## Si(001)/SiO2/HfO2 stack, mean line of the regular Hf atoms inside the amorphous HfO2 in a stack
PBEsol ΔSCF on HSE06 geometries results
remark: one small model of the interface
difference of the Hf 4f binding energy from that of gaseous HfF4 (the solid's counted from the valence band maximum of Si, and the gas's from the vacuum level): -7.92 eV

## orthorhombic-phase Hf0.5Zr0.5O2 with TiN(111) top and bottom electrodes, Hf atom (bonded to 5 O at 2.05 to 2.42 Å and 1 Ti at 3.03 Å; 3.8 Å from the defect's centre; 2.7 Å into the orthorhombic Hf0.5Zr0.5O2 from the electrode's outer plane that the polarization points away from) at F on O's site (1.4 Å outside the electrode's outer plane that the polarization points away from) in a stack
PBEsol ΔSCF on r2SCAN geometries results
remark: atoms' shifts narrowly missed their lab check; one small model of the interface; atoms move off their sites; the stack's own moments are left out; a final state screened by an electron from the metal, up to 1 eV under the poorly screened one; the oxide's binding energies are probably too high
difference of the Hf 4f binding energy from that of gaseous HfF4 (the solid's counted from the Fermi level, and the gas's from the vacuum level): -8.99 eV

## m-HfO2(010) between Pt(111) electrodes, Hf atom (bonded to 7 O at 2.03 to 2.57 Å; bonded to the added O; 2.9 Å into the monoclinic HfO2(010) from the electrode's outer plane) at interstitial O (1.9 Å into the monoclinic HfO2(010) from the electrode's outer plane) in a stack
PBEsol ΔSCF on r2SCAN geometries results
remark: atoms' shifts narrowly missed their lab check; one small model of the interface; the oxide's binding energies are probably too high
difference of the Hf 4f binding energy from that of gaseous HfF4 (the solid's counted from the Fermi level, and the gas's from the vacuum level): -9.33 eV